| Compound | Symmetry | Case | Functional | Remark | Result |
|---|---|---|---|---|---|
| tetragonal strontium titanate | - | Pd_Ti defect, charge 0, atom: Sr with 12 O at 2.66 to 2.87 Å and 1 Pd at 3.36 Å, 3.4 Å from the defect | HSE06 ΔSCF on r2SCAN geometries | such values missed their lab check, which had only other elements | ΔBE(Sr 3d) vs. defect-free bulk 0.06 eV |
| m-hafnium oxide | - | Nb_Hf-Sr_Hf, charge -1, atom: Sr with 7 O at 2.28 to 2.47 Å, part of the defect | r2SCAN ΔSCF | such values missed their lab check, which had only other elements | Sr 3d binding energy minus that of strontium substituting for hafnium in charge state -2 0.37 eV; initial-state contribution to the Sr 3d core-level shift relative to substitutional Sr on the Hf site in charge state -2 0.37 eV; Sr 3d XPS shift due to final-state effects (referenced to strontium substituting for hafnium in the -2 charge state) 0.00 eV |
| HZO | Pc | Sr_Hf-Hᵢ, polar orthorhombic phase, Hf and Zr in alternate (001) planes, charge -1, atom: Sr with 8 O at 2.26 to 3.07 Å, part of the defect | r2SCAN ΔSCF | such values missed their lab check, which had only other elements | Sr 3d binding energy minus that of strontium substituting for hafnium in charge state -2 0.23 eV; initial-state contribution to the Sr 3d core-level shift relative to substitutional Sr on the Hf site in charge state -2 0.21 eV; Sr 3d XPS shift due to final-state effects (referenced to strontium substituting for hafnium in the -2 charge state) 0.02 eV |